Crystal; Space group; Method; Elastic Debye temperature [K]
Ag2NaLiO2; C2/c, #15; MACE-MPA-0 (machine-learned potential); 255.3
Al2PSb; Pmm2, #25; PET-OMat-S (machine-learned potential); 361.0
TiHfN2; Pmmn, #59; DFT-PBE; 565.3
Sn2SiGeO8; P1, #1; MACE-MPA-0+D3(BJ) (machine-learned potential); 308.4
SnGe3S2Te2; Pm, #6; SevenNet-l3i5 (machine-learned potential); 149.0
Sn2HfSiO8; Pmmm, #47; MACE-MPA-0 (machine-learned potential); 549.8
Ta4As3P; C2, #5; PET-MAD-S 1.6 (machine-learned potential); 366.7
Sn3SiO8; C2, #5; MACE-MPA-0 (machine-learned potential); 399.4
Pb3SnTe4; Pm-3m, #221; r2SCAN+rVV10; 195.2
GaInN2; P-4m2, #115; GFN1-xTB (tight binding); 350.3
Ta3Ge4Si2; C222, #21; DFT-PBEsol; 457.6
TiZrHfSiO8; Imm2, #44; MACE-MPA-0 (machine-learned potential); 596.6